Simulation summary

Within DFT (LDA), IrCo (space group Fddd, no. 70) is found to have a density of states within about 0.4 eV of the Fermi energy of 1.416 states/eV per atom, a degree of spin polarisation around EF of -12.37 % and a highest spin magnetic moment among all atomic sites of 0.788 μB. ZrV2O (space group Cmmm, no. 65) was studied in DFT-HSE06 (remark: doubtful: it relaxed to a cell whose proportions differ from the given one's by over 8%), where its density of states within about 0.4 eV of the Fermi energy equals 0.404 states/eV per atom, its degree of spin polarisation around EF equals -0.16 % and its highest spin magnetic moment among all atomic sites equals 0.642 μB.